Computed values

At the DFT (r2SCAN) level, Au2GaSb (P-6m2, #187) shows a theoretical density of 11.34 g/cc, an energy relative to the most stable decomposition products of 63 meV/atom, a cohesive energy of the solid of 3.13 eV atom⁻¹ and a total density of states (TDOS) at EF of 0.33 per eV per atom. According to r2SCAN+U, gamma-Ti3O5 (C2/c, #15) has a theoretical density of 4.26 g/cc and an energy relative to the most stable decomposition products of 14 meV/atom. As measured, it has a density of 4.35 g/cm³ (γ, monoclinic, X-ray density). According to r2SCAN+rVV10, Cs3Nb3MoTe8 (P63/mmc, #194) has a theoretical density of 6.36 g/cc, an energy relative to the most stable decomposition products of 97 meV/atom and a cohesive energy of the solid of 3.96 eV atom⁻¹. According to hybrid DFT (HSE06), ThWBeB3 (Pbam, #55) has a theoretical density of 10.60 g/cc and an energy relative to the most stable decomposition products of 26 meV/atom. At the r2SCAN+U level, delafossite AgCoO2 (R-3m, #166) shows a theoretical density of 7.57 g/cc and an energy relative to the most stable decomposition products of -84 meV/atom. At the DFT (r2SCAN) level, CuNb2AsS2 (P-3m1, #164) shows a theoretical density of 5.98 g/cc, a cohesive energy of the solid of 5.00 eV atom⁻¹ and a total density of states (TDOS) at EF of 0.118 per eV per atom. According to r2SCAN+rVV10, zinc blende AlP has a theoretical density of 2.35 g/cc, an energy relative to the most stable decomposition products of -561 meV/atom and a cohesive energy of the solid of 4.37 eV atom⁻¹. When it is measured, the density is 2.401 g/cm³ (zincblende) and the cohesive energy is 198 kcal/mol (zincblende). At the r2SCAN+rVV10 level, Ag2ZnSnS4 (Pc) shows a theoretical density of 4.84 g/cc, an energy relative to the most stable decomposition products of 10 meV/atom and a cohesive energy of the solid of 3.46 eV atom⁻¹. As measured, Ag2ZnSnS4 (pirquitasite, I-4) has a density of 4.822 g/cm³ (calculated from X-ray cell, X-ray diffraction).